compound; space group; system; theory; remark; result
(111)-oriented Rh3Sn surface; Pm-3m; 4.5 Å thick film; DFT-HSE06; -; density of states within about 0.2 eV of the Fermi level 0.462 states/eV per atom
TiMnIrZn; F-43m; (110) surface, 6.3 Å film; DFT-PBEsol; doubtful; "density of states within about 0.2 eV of the Fermi level 0.814 states/eV per atom; spin polarisation near the Fermi level -20.94 %; largest spin moment on one atom 3.385 μB"